Formula & Symmetry & Functional & Barium 5p occupation number per atom & Band center ε_5p − E$_{VBM}$ of occupied Ba states [eV] & Antimony 5s occupation number per atom & Band center ε_5s − E$_{VBM}$ of occupied Sb states [eV] & Antimony 5p occupation number per atom & Band center ε_5p − E$_{VBM}$ of occupied Sb states [eV] \\
\hline
As$_{2}$Ba$_{3}$Na$_{3}$Sb & P$\bar{6}$2m & r2SCAN+rVV10 & 6.0 & -13.36 & 1.7 & -8.10 & 4.8 & -1.24 \\